DFT results

Formula  Case  Method  Remark  Piezoelectric constant e33 [C/m²]  Piezoelectric constant e31 [C/m²]  Piezoelectric constant e15 [C/m²]  Piezoelectric constant e31,f of a clamped film [C/m²]
magnesium-doped wurtzite ZnO (33.3% of cation sites)  zero stress, one Zn32Mg16O48 special quasirandom structure (SQS), single-domain  HSE06 hybrid DFT  not checked against measurements  1.31  -0.59  -0.43  -1.25